Computed values

According to PBE0-D3(BJ), the gas-phase reaction Sc(tBu)Cl2 → ScCl2 + tBu has a Sc-C internuclear distance to the outgoing ligand in the undissociated reactant of 2.123 Å, a total Wiberg-Mayer bond order to the leaving ligand of 0.76, a relaxed force constant (1/compliance constant) of the scissile bond of 191 N/m, a Bader fragment charge of the leaving ligand before dissociation of -0.46 e and a vertical electronic dissociation energy (unrelaxed fragments) of 277 kJ mol⁻¹.
At the PBE0-D3(BJ) level, the gas-phase reaction Sc(dmp)3 → Sc(dmp)2 + dmp (dmp: 3-dimethylaminopropyl) shows a Sc-C internuclear distance to the outgoing ligand in the undissociated reactant of 2.275 Å, a Sc-N internuclear distance to the outgoing ligand in the undissociated reactant of 2.678 Å, a total Wiberg-Mayer bond order to the leaving ligand of 0.78, a Bader fragment charge of the leaving ligand before dissociation of -0.67 e and a vertical electronic dissociation energy (unrelaxed fragments) of 392 kJ mol⁻¹.